DFT results

With DFT-r2SCAN, we obtain for KAlSiO4 (#148) a heat of formation of -2.94 eV atom⁻¹. In the lab, KAlSiO4 (kaliophilite) shows a formation enthalpy of -2121.3 kJ/mol (298 K).
Calculations on AgNbO3 (#108) with DFT-r2SCAN yield a mass per unit volume of 6.74 g cm⁻³, a formation energy ΔEcp relative to the most competing phases of 23 meV atom⁻¹ and a cohesion energy of 5.64 eV atom⁻¹. As measured, AgNbO3 (phase not stated) has a density of 6.8 g/cm³ (theoretical (X-ray) density).
With DFT-PBE, we obtain for Eu2SiO4 (P21/m) a total magnetic moment per atom of 2.00 μ_B/atom. In the lab, Eu2SiO4 (orthorhombic, Pnma) shows a saturation moment per atom of 1.86 μB (single crystal, 0 K).
Calculations on Rb2NaGdF6 (#87) with DFT-HSE06 yield a computed Eg of 8.45 eV.